ordered Sn0.125Si0.875 (space group R3), under biaxial strain of +4.5% in the (0001) plane
functional: DFT (r2SCAN)
energy relative to the unstrained cell: 37.37 meV/atom
mean in-plane stress, positive in tension: 6.319 GPa

CaMgRh2Ge2 (space group P-3m1)
functional: PBEsol+DMFT
largest lasting moment of a d shell in the paramagnet: 0.052 μB
largest instantaneous moment of a d shell: 1.103 μB
mass enhancement of the quasiparticles: 1.062

Ag2HgSiSSe3 (space group Cm)
functional: TPSS
remark: doubtful: the gap is so narrow that the bands may be inverted
mean electron effective mass: 0.09 m_e

Ca2NiIn (space group P4/mmm)
functional: hybrid DFT (HSE06)
volume: 24 Å³/atom

ZnAl2O4 (space group Cmcm)
functional: PBEsol+D3
mean electron effective mass: 0.32 m_e

TlBiS2 (space group R-3m), under an applied pressure of 1 GPa
functional: DFT (r2SCAN)
remark: doubtful
static dielectric constant: 87

P (space group P2/m)
functional: LDA (VWN)
calculated band gap: 0.0 eV
measured: P (black phosphorus, Cmce): band gap = 0.3 eV (direct)

Ba2AgAu4Bi3 (space group P-4m2)
functional: PBEsol+D3(BJ)
density of states within about 0.2 eV of the Fermi level: 0.288 states/eV per atom

rock salt GaTe (space group Fm-3m), +6.75% [001]/[110] shear strain
functional: HISS
density of states within about 0.2 eV of the Fermi level: 0.368 states/eV per atom
mean Fermi velocity: 11.72 10⁵ m/s
shear stress: 0.781 GPa

La2AgCd3 (space group P-6m2), at 1.5 GPa
functional: DFT (r2SCAN)
volume: 25 Å³/atom

SrSnTeO6 (space group P312)
functional: hybrid DFT (HSE06)
calculated band gap: 4.6 eV

CuTa2Sb3 (space group P-4m2), in the unit cell of CuZr2Sb3
functional: DFT-PBEsol
remark: without LO-TO splitting
highest zone-center phonon frequency: 160 cm-1

ZrPt2S6 (space group C2/m)
functional: DFT (r2SCAN)
remark: doubtful
mean electron effective mass: 0.81 m_e

TaSnSe2 (space group P-6m2), uniaxially strained by -2.25% along [1-100]
functional: rev-vdW-DF2
volume: 24 Å³/atom

Mg4TaNbN6 (space group C2)
functional: PET-OMAD-S (machine-learned potential)
formation energy: -1.2 eV/atom

fluorite-type BaBr2 (space group Fm-3m)
functional: DFT (r2SCAN)
formation energy: -2.7 eV/atom
measured: BaBr2 (Pnma): formation enthalpy = -757.3 kJ/mol (298 K)